{"formula": "Cr4AlB6", "sg": "Cmmm", "case": "In substituting for Al, 1 in 4", "xc": "MS0", "mean density of states in a window of roughly ±0.4 eV centred on EF [states/eV per atom]": 0.376}
{"formula": "Sc-Au-Ga compound ScAu8Ga2", "sg": "C2/m", "case": "(001) facet, t_film = 6.5 Å", "xc": "DFT-HSE06", "remark": "doubtful: it includes the strain energy of another functional's geometry", "surface energy σ [J m-2]": 0.80}
{"formula": "Ti-Mo compound TiMo2", "sg": "P-3m1", "case": "(11-20) facet, t_film = 8.8 Å", "xc": "DFT-r2SCAN", "electron work function [eV]": 4.43}
{"formula": "Ag3AuSe2", "sg": "R32", "case": "Cd substituting for Ag, 1 in 12", "xc": "DFT-PBEsol", "mean density of states in a window of roughly ±0.4 eV centred on EF [states/eV per atom]": 0.173}
{"formula": "Cu-Al compound CuAl7", "sg": "Cm", "case": "Pb_Al center (next to 8 Al and 4 Cu), sublattice concentration 1/42", "xc": "DFT-r2SCAN", "unit-cell edge length a [Å]": 5.586, "unit-cell parameter b [Å]": 18.41, "unit-cell edge length c [Å]": 2.820, "avg. dopant–NN distance (12 neighbors) [Å]": 2.930, "volume change per atom [%]": 2.045}
{"formula": "Ba-Au compound BaAu5", "sg": "P6/mmm", "case": "(10-10) facet, t_film = 12.0 Å", "xc": "DFT-r2SCAN", "surface energy σ [J m-2]": 0.97}
{"formula": "Ti-Mo-Au compound Ti2MoAu", "sg": "Fm-3m", "case": "V_Ti (q = 0) center, 32-atom supercell, elemental reference states", "xc": "DFT-PBEsol", "E_f [eV]": 2.65}
{"formula": "Co-Ru-Ni-Cu compound Co2Ru4Ni6Cu3", "sg": "C2/m", "xc": "PBEsol+DMFT", "maximum long-time d-shell magnetic moment in the paramagnetic phase [μB]": 0.470, "largest instantaneous d-shell magnetic moment [μB]": 1.553, "effective mass enhancement": 1.669}
{"formula": "Y-Zr compound YZr3", "sg": "P6_3/mmc", "case": "(10-11) facet, t_film = 7.7 Å", "xc": "DFT-PBEsol", "electron work function [eV]": 3.38}
{"formula": "Zr-Ru-Al compound ZrRuAl", "sg": "P31m", "case": "Zn_Al center, sublattice concentration 1/9", "xc": "DFT-PBEsol", "mean density of states in a window of roughly ±0.4 eV centred on EF [states/eV per atom]": 0.694}
{"formula": "calcium iodide (CaI2)", "sg": "R-3m", "case": "free-standing 2D crystal, 4 ML", "xc": "DFT-PBEsol", "IP [eV]": 6.65}
{"formula": "W-Mo compound W7Mo", "sg": "R-3m", "case": "V_W (q = 0) center (site 2 of 3), 32-atom host supercell", "xc": "DFT-PBEsol", "remark": "doubtful", "mean density of states in a window of roughly ±0.4 eV centred on EF [states/eV per atom]": 0.470}
{"formula": "Hf2ZrS4Se2", "sg": "P3m1", "xc": "DFT (LDA)", "calculated maximum gap around the Fermi energy [eV]": 0.481, "calculated occupied-unoccupied gap [eV]": 0.481}
{"formula": "CaPbOPo", "sg": "P4/nmm", "xc": "HSE03", "calculated band gap [eV]": 1.47}
{"formula": "gold antimonide (Au2Sb)", "sg": "P6_3/mmc", "case": "Ga_Sb center, sublattice concentration 1/8", "xc": "rMS-RPBEl", "remark": "doubtful: it includes the strain energy of another functional's geometry", "substitution energy [eV]": -0.28}
{"formula": "Ti-V-Cr compound TiV2Cr", "sg": "P4/mmm", "case": "(110) facet, t_film = 6.2 Å", "xc": "r²SCAN+rVV10", "mean density of states in a window of roughly ±0.2 eV centred on EF [states/eV per atom]": 1.153}
{"formula": "rubidium sodium arsenide (Rb2NaAs)", "sg": "P6_3/mmc", "xc": "DD-RSH-CAM", "calculated maximum gap around the Fermi energy [eV]": 0.912, "calculated occupied-unoccupied gap [eV]": 0.912}
{"formula": "Ca-Zn-Al-Sn compound Ca2Zn4Al3Sn", "sg": "C222", "xc": "DFT-r2SCAN", "volume [Å³ per atom]": 19.8}
{"formula": "Cu-Zn compound Cu7Zn2", "case": "(10-10)-oriented film, about 12 Å thick, with nickel in place of the outermost copper", "xc": "DFT-HSE06", "calculated band gap [eV]": 0.00}
{"formula": "calcium cobalt palladium germanide (CaCoPdGe2)", "sg": "I-4m2", "xc": "PET-OMat-S (machine-learned potential)", "elastic modulus C44 [GPa]": 43.04, "Poisson's ratio from the Hill-averaged bulk and shear moduli": 0.315, "polycrystalline longitudinal elastic wave velocity vl [km/s]": 4.472, "speed of sound (shear waves, polycrystal) [km/s]": 2.325, "elastic-constant Debye temperature TD [K]": 295.9}
{"formula": "lead silicide (PbSi3)", "sg": "P-4m2", "case": "In_Pb center, sublattice concentration 1/8", "xc": "WC", "remark": "doubtful: it includes the strain energy of another functional's geometry", "substitution energy [eV]": -0.22}
{"formula": "scandium zinc nitride (Sc3ZnN)", "sg": "R-3c", "xc": "DFT-PBEsol", "volume [Å³ per atom]": 16.4}
{"formula": "Na3VBr6", "sg": "C2", "case": "neutral Na vacancy (site 2 of 3), 30-atom cell", "xc": "r²SCAN+D3(BJ)-ATM", "calculated maximum gap around the Fermi energy [eV]": 0.902, "calculated occupied-unoccupied gap [eV]": 0.000}
{"formula": "RuFeTe4", "sg": "P2/m", "case": "neutral Te vacancy (4-fold site), 24-atom cell, from the pure elements", "xc": "optPBE-vdW", "E_f [eV]": 3.01}